Calculated properties

* sapphire (Al2O3), N_O, spin-1/2 center with charge +2 and roughly C1 symmetry: DFT-HSE06 total net spin on aluminum atoms 0.03 electrons, total net spin on nitrogen atoms 0.73 electrons, total net spin on oxygen atoms 0.24 electrons
* wurtzite AlN, C_i, spin-1/2 defect with charge +3 in a roughly C_3v configuration: DFT-HSE06 (remark: this charge is never the stable one; a lower, rearranged state exists) total net spin on aluminum atoms 0.11 electrons, total net spin on carbon atoms 0.52 electrons, total net spin on nitrogen atoms 0.38 electrons